Computed values

* ScInGa2O6 [Cm, #8], +1% biaxial strain in the (001) plane: DFT (PBE) electron effective mass m* 0.30 m_0
* SnBiInTe4, sheet, +1.5% biaxial strain in its plane: DFT-LDA electron effective mass m* 0.24 m_0